Simulation summary

Calculations on the initial uptake of tricarbonyl(trimethylenemethane)ruthenium after the inhibitor butanal (100 Pa; a full layer wherever it stays) on bare C54-TiSi2(001) versus amorphous SiO2 with 4.1 OH per nm² (precursor at 10 Pa) with transition-state theory on rev-vdW-DF2//r2SCAN+rVV10 (no better than guessing on published processes) (remark: this method missed its lab check on sticking probabilities; first steps on ideal surfaces, not a film's selectivity; one patch of a glass that a learned potential made; the reference surface relaxed to a lower form; the slab has a lower form; this approach missed its lab check on selectivity; uptake on TiSi2(001) is rough) yield a decimal log of the ratio of uptake rates on TiSi₂(001) and on SiO₂ at 150 °C of -20.4.